Calculations on an O atom (bonded to 2 In and 2 Ga; to 2 In and 1 Ga without the defect; 3.41 Å from the defect) at an O vacancy with one H 4.4 Å away (charge +1; as H on metal; the missing O was bonded to 2 Ga and 1 Zn; the metals nearest to the vacant site are Ga at 1.8 Å, Ga at 2.0 Å, Zn at 2.7 Å, Zn at 2.9 Å and Zn at 3.2 Å) in amorphous phase of InGaZnO4 (3 K/ps quench) with DFT (r2SCAN) (remark: not checked against measurements; a learned potential made the glass; without the cell's charged background, about 0.2 eV higher per unit of positive charge; with the core hole its sign may differ) yield an O 1s binding energy shift in the initial-state approximation, relative to the O mean in the pristine film of 0.48 eV and an initial-state O 1s core-level binding energy shift relative to the same atom in the defect-free structure of 0.42 eV. Calculations on a missing Si atom paired with Si-site P in 4H-silicon carbide (lowest formation energy configuration for each q) with DD-r²SCAN (remark: not checked against measurements) yield a relaxation volume for q = -1, E_F at the VBM of 0.6 Å^3, a relaxation volume for q = -1, E_F at the CBM of 0.1 Å^3, a formation energy shift per percent of tensile biaxial (001) strain, q = -1, at E_F = E_V of 24 meV/%, a minimum ∂E_form/∂ε over orientations, uniaxial tension along [100] with lateral relaxation, charge state -1, Fermi level at E_v of 5 meV/% and an upper limit over orientations of the formation energy vs. tensile strain slope, uniaxial stress along [100], charge -1, Fermi energy at the valence band edge of 19 meV/%. Calculations on gaseous Se(NH2)(OtBu) (name: amido(tert-butoxo)selenium) with binary-encounter-Bethe (BEB) theory on Hartree-Fock orbitals with an ωB97M-V threshold (remark: not checked against measurements) yield a total ionisation cross section σ_ion for 70 eV electrons of 18.0 Å², a total ionisation cross section σ_ion for 100 eV electrons of 17.6 Å², a total ionisation cross section σ_ion for 200 eV electrons of 14.1 Å², a total ionisation cross section σ_ion for 500 eV electrons of 8.28 Å² and a total ionisation cross section σ_ion for 1000 eV electrons of 5.03 Å². With r²SCAN+rVV10, we obtain for the reaction Ba(OCH3)* + F* → Ba vacancy + BaF(OCH3)(g) at a top Ba atom (originally bonded to 7 F) on BaF2(111) slab (simulation cell with a 1.48 nm² cross-section parallel to the surface) (remark: not checked against measurements) a desorption energy (E_des) of the etch product of 5.84 eV. With rev-vdW-DF2, we obtain for the band of the symmetric C-H stretch of CH3 bonded to Hf (one mode per cell) at the reacting site after the step O-H* + HfCp2Me2 → O-Hf(C5H5)2Me* + CH4 on (101) surface of α-cristobalite SiO2 with 4.9 Q³ silanols/nm² (cell covering 1.6 square nanometres) (remark: the product may have lower forms) an average length of the bonds undergoing the stretching vibration of 1.106 Å. With LAK on r²SCAN geometries, we obtain for a Ga atom (bonded to 5 O; 3.36 Å from the defect) at an O vacancy (charge 0; the missing O was bonded to 2 In and 2 Ga; nearest metals Ga at 1.6 Å, In at 2.1 Å, Ga at 2.2 Å, In at 2.4 Å and Ga at 3.4 Å) in a-In-Ga-O (cation ratio In:Ga = 2:1) (remark: such values missed their lab check; a learned potential made the glass; the structure isn't a minimum in HSE06) a ⁷¹Ga QCC (C_Q) of 7.6 MHz. Calculations on Al(CH3CH(CH2)CH3)(EtCp) adsorbed on Al-terminated NiAl(100) with optB88-vdW//rev-vdW-DF2 (remark: the same calculation in rev-vdW-DF2 missed its lab check; an adsorbate's ring lies on the surface, and has nearly left its metal; some starts fell apart, so it may be short-lived) yield a formation energy relative to Al(s), CH4(g) and H2(g) of 6.75 eV. Calculations on Pb-site Be in tetragonal lead titanate with DFT (r2SCAN) yield a nearest-neighbour Be–O distance, charge state 0 of 1.58 Å and an off-center displacement of Be (charge state 0) of 1.42 Å. Calculations on a missing N atom paired with Al-site B in wurtzite aluminum nitride (charge 0, spin 1/2, about Cs symmetry, nucleus: Al with 4 N at 1.88 to 1.91 Å, 2.87 Å from the atom with the most spin, mean of 2 alike, the higher in isotropic coupling's size of 2 such) with r²SCAN on HSE06 geometries yield a ²⁷Al nuclear quadrupole coupling constant (NQCC) of 1.70 MHz and an atomic spin population (Voronoi partitioning) of 0.017 electrons. Calculations on an H atom (of a hydroxyl; nearest O at 0.982 and 2.06 Å; its O has Ga at 1.94 Å (which has 4 O), Ga at 2.04 Å (6 O), In at 2.46 Å (3 O)) at interstitial H (charge -1; as a hydroxyl; nearest metals Ga at 2.5 Å, Ga at 2.6 Å, In at 2.9 Å, In at 3.1 Å and Ga at 3.3 Å) in a-In-Ga-O (cation ratio In:Ga = 1:2) with HSE06 on r²SCAN geometries (remark: such values missed their lab check, which had only other elements; a learned potential made the glass; it may ionize in a larger cell; metals trap two of the electrons, and in HSE06 such forms are almost never as stable as charge +1) yield a ²H quadrupolar coupling constant (C_Q) of 0.250 MHz and a η (EFG) of 0.03. With hybrid DFT (HSE06), we obtain for a dangling bond on a Si atom bonded to three N, with S added, near the interface of SiO2 on Si3N4 (6.8 Å deep in a-Si3N4, measured from interface 1) (remark: one site in one model; the passivant also bonds to other atoms) a net spin moment of the cell at charge +1 of 0.00 μ_B, a S–N bond length, the shortest bond of the S atom, in charge state +1 of 1.677 Å and an IAO partial charge on S (charge state +1) of 0.19 e. With r²SCAN on r²SCAN+rVV10 geometries, we obtain for a surface Ti atom (bonded to H and 5 N; 0.1 Å above the adsorbate-free surface's top heavy atom; one of 2 alike) beside the adsorbed product of the step H2 → H* + H* (H2 dissociates at a bond to H) on bare TiN (100) substrate (adsorbed at an areal density of 0.86/nm²) (remark: the product may have lower forms) an initial-state Bader charge of Ti (no core hole) of 1.89 e and a net Bader charge of the core-ionized titanium atom, core-hole charge included of 1.50 e. Calculations on O trapped at a vacancy of Zr in zirconium disilicide (ZrSi2) (Cmcm) (O adjacent to 2 Si) with DFT (r2SCAN) yield a lowest of the three local vibrational mode energies of O (host atoms fixed) of 38 meV, a ħω_2 of O in the frozen host (ω_1 ≤ ω_2 ≤ ω_3) of 45 meV and a highest vibrational mode energy ħω of O (host atoms fixed) of 84 meV. With DFT (LDA), we obtain for Pca2₁ Hf0.5Zr0.5O2 with Ge on 3.12% and Ti on 3.12% of the cation sites (zero external stress, one special quasi-random Hf15Zr15GeTiO64 cell, domain-wall-free switching with interchange of the spacer and polar layers) (remark: not checked against measurements) an energy offset of the reversed-polarization state from the starting state, without dopant migration of -1.3 meV per formula unit and a P_sp (half the switching charge along c) of 53.0 μC/cm2. With DFT (r2SCAN), we obtain for a P antisite on the In site paired with In-site Cd in zinc-blende indium phosphide (in the q = -1 charge state) a Bader effective charge of an individual In atom at a distance of 3.6 Å from the defect center of 0.82 e, a Bader effective charge of an individual P atom at a distance of 3.7 Å from the defect center of -0.81 e, a Bader effective charge of an individual In atom at a distance of 4.0 Å from the defect center of 0.80 e, a Bader effective charge of an individual In atom at a distance of 4.1 Å from the defect center of 0.83 e, a P Bader charge (mean of 2 atoms, 4.1 Å from defect centre) of -0.82 e and an In Bader charge (mean of 2 atoms, 4.7 Å from defect centre) of 0.81 e. Calculations on S-substituted polar orthorhombic ZrO2 (Pca2_1) with S on 1.56% of the anion sites (stress-free Zr32O63S supercell, lowest-barrier unconstrained polarization reversal pathway found in 32 f.u.) with r²SCAN+rVV10 (remark: not checked against measurements; its saddle is one of uniform reversal) yield a ferroelectric switching barrier of 43.6 meV per formula unit. With PBEsol + Kubo-Greenwood, we obtain for randomly placed Mo atoms on W sites in WC (P-6m2) (11.8 per 100 lattice sites, or 24% of the W sites, atoms at rest, averaged over directions) (remark: the extrapolation to zero broadening is over 20% unsure; unreliable and perhaps mostly an artifact, as the method gives even the perfect crystal a sizable resistivity; spin-orbit coupling, which is left out, could raise it; functionals differ widely on it) an electrical resistivity in the T → 0 limit of 3.4 μΩ·cm and a residual electrical resistivity normalized by defect concentration of 0.29 μΩ cm per % of sites. With hybrid DFT (HSE06), we obtain for a native C interstitial paired with a substitutional Ge atom in diamond (carbon) (charge -1, spin 1/2, about Cs symmetry, nucleus: C with 3 C at 1.40 to 1.44 Å and 1 Ge at 1.81 Å, 1.4 Å from the atom with the most spin) a smallest-magnitude principal value of the ¹³C hyperfine tensor of -26.4 MHz, a ¹³C hyperfine principal value A_2 (intermediate in magnitude) of -26.6 MHz, a largest-magnitude principal component of the carbon-13 HFC tensor of -30.7 MHz and a core-polarization contribution to the ¹³C isotropic hyperfine coupling constant of 3.39 MHz. With harmonic transition-state theory on optB88-vdW//rev-vdW-DF2, we obtain for the reaction RhH(PF3)2* + H* → Rh(PF3)2* + H2* on Al/Rh-terminated RhAl(110) (remark: the same calculation in rev-vdW-DF2 missed its lab check on barriers; only an estimate, as no saddle converged) a lg(k_f/s⁻¹) at 200 °C, site-normalised, unit coverages of 9.5, a lg(k_f/s⁻¹) at 300 °C, site-normalised, unit coverages of 10.2, a lg(k_f/s⁻¹) at 400 °C, site-normalised, unit coverages of 10.7 and a log10 of the backward rate constant in site⁻¹ s⁻¹ at 300 °C and unit coverages of 11.8. Calculations on the etch reaction SnF4(s) + 3 C2H6(g) → SnF(C2H5)3(g) + 3 HF(g) of bulk solid SnF4 (I4/mmm) with r²SCAN+rVV10 yield a net reaction energy per atom removed of 4.37 eV. With DFT-PBEsol, we obtain for wurtzite GaN with Ca on 16.7% of the cation sites and Nb on 8.33% of the cation sites (stress-free, one quasi-random Ga36Ca8Nb4N48 cell, uniform polarization reversal through the layered hexagonal structure) (remark: not checked against measurements) a ferroelectric switching barrier of 294.3 meV per formula unit, an energy offset of the reversed-polarization state from the starting state, without dopant migration of 15.6 meV per formula unit and a P_sp (half the switching charge along c) of 122.7 μC/cm2. Calculations on a missing Sn atom paired with Sn-site Nb in cassiterite (tin dioxide) (charge -2, spin 1/2, about C1 symmetry, nucleus: Sn with 6 O at 2.04 to 2.08 Å, 3.98 Å from the atom with the most spin) with hybrid DFT (HSE06) yield an atomic spin population (Voronoi partitioning) of 0.000 electrons and an integrated p spin density inside the atomic PAW sphere of -0.001 electrons. Calculations on the band of the antisymmetric N-C stretch of CH3 bonded to N (2 modes per cell) at the reacting site before the step N-Hf(NH2)(NMe2)2* + NH3 → N-Hf(NH2)2(NMe2)* + HNMe2 (earlier: Hf(NMe2)4 binds at N-H and loses NMe2 as HNMe2, then NH3 replaces the grafted group's NMe2 with NH2, releasing HNMe2) on (0001) face of beta-Si3N4 carrying 6.0 NH2 sites and 6.0 NH sites per nm² (cell covering 1.5 square nanometres) with rev-vdW-DF2 (remark: not checked against measurements) yield an integrated IR absorption intensity per cell, polarised along the surface normal of 10 km/mol. With r²SCAN on HSE06 geometries, we obtain for Hf-site W paired with Hf-site Sr in monoclinic hafnium oxide (charge -1, spin 1/2, about C1 symmetry, nucleus: Hf with 7 O at 2.04 to 2.22 Å, 3.39 Å from the atom with the most spin) (remark: hardly checked against measurements for such a metal; the isotropic part lacks core polarization) an A_iso(¹⁷⁷Hf) of 21.6 MHz and a ¹⁷⁷Hf anisotropic hyperfine parameter b (A∥ = a + 2b) of 0.56 MHz. Calculations on Cl on O's site in amorphous Ga-Zn oxide (Ga:Zn = 1:2) (at an O site originally bonded to Ga at 1.85 Å, Zn at 2.01 Å, Zn at 2.01 Å, Zn at 2.10 Å) with hybrid DFT (HSE06) (remark: a learned potential made the glass; not checked against measurements; one site in one model; one of its charges may have a lower form; may include the glass's own relaxation; the ion has left its site, so it's more like an interstitial near a neutral vacancy; includes a lasting rearrangement of the glass) yield a transition level ε(+/-) measured down from the CBM of -0.07 eV. With DFT (r2SCAN), we obtain for a single Ti impurity in carbon-doped silicon oxide (SiCOH) with 25% CH2 bridging (cell average, taking the minimum-energy configuration from each cell) (remark: not checked against measurements; the glass is a bond-switching model; inside a band) a transition level ε(3+/2+) measured from the VBM of -0.44 eV. Calculations on the intermediate in the aqueous cleavage of the Si-B bond of SiH2(OH)-BH3⁻ (a cluster model of boron-doped silicon) by acid hydrolysis with H3O⁺ (3 further explicit waters, etchant at 1 mol/L, direct path with no adduct; at this point: with the bond whole) with ωB97M-V/SMD//B3LYP-D4 yield a Wiberg bond order between the central Si and the leaving B of 0.36, an intrinsic atomic orbital (IAO) charge on the Si center of 1.25 e and an IAO-derived partial atomic charge on the B being displaced of -0.34 e. Calculations on N on O's site next to Y on Zr's site in HfZrO4 (Pc) (polar orthorhombic phase, Hf and Zr in alternate (001) planes, charge +1, spin 1/2, on the O site with 2 Hf and 1 Zr at a mean 2.11 Å, about C1 symmetry, nucleus: O with 2 Zr at 2.04 to 2.12 Å and 1 Hf at 2.20 Å, 2.61 Å from the atom with the most spin) with PBEsol on HSE06 geometries yield an a_iso(¹⁷O) of -5.03 MHz, an electron–nuclear dipolar coupling constant T for ¹⁷O (A∥ = A_iso + 2T) of -5.94 MHz, an e²qQ/h for ¹⁷O of 1.15 MHz and an atomic spin population (Voronoi partitioning) of 0.038 electrons. Calculations on the gas-phase oxidative addition RhCp + PH3 → RhH(PH2)Cp with ωB97X-D3(BJ) yield a P···H distance for the cleaved bond in the product of 2.32 Å, a BO_Mayer(P–H) of the broken bond in the product of 0.11, a length of the newly formed Rh–P bond in the product of 2.11 Å, a Mayer bond order of the new Rh-P bond in the product of 1.40, a length of the newly formed Rh–H bond in the product of 1.56 Å and a Mayer bond order of the new Rh-H bond in the product of 0.81. Calculations on an O atom (bonded to 2 In, 1 Ga and 1 Zn at 1.96 to 2.33 Å) in amorphous indium gallium zinc oxide with an atomic ratio of In:Ga:Zn = 2:3:1 (quenched sample no. 6, free of defects) with LAK on r²SCAN geometries (remark: such values missed their lab check; a learned potential made the glass) yield a C_Q(¹⁷O) of -1.99 MHz. Calculations on MgZnO2:Ge (Pmc2₁, No. 26) with Ge substituting for 3.12% of the Mg (6.6×10²⁰ cm⁻³) (atomically ordered alloy, neutral dopants on a regular lattice, r2SCAN cell of the dopant-free crystal, SOC off) with LAK on r²SCAN geometries (remark: not checked against measurements; other states lie between the host-like edges) yield a calculated doping-induced change in the separation of the host-like conduction and valence band edges of 0.237 eV. With PBE0-D3(BJ)//ωB97X-D3(BJ) (ωB97X-V for some structures), we obtain for the gas-phase oxidative addition Ru(cymene) + H2S → RuH(cymene)(SH) (cymene: p-cymene) (remark: the same calculation in ωB97M-V missed its lab check on activation energies) a H(TS) − H(separated reactants) at 298 K on the triplet (S = 1) surface of -94.7 kJ/mol.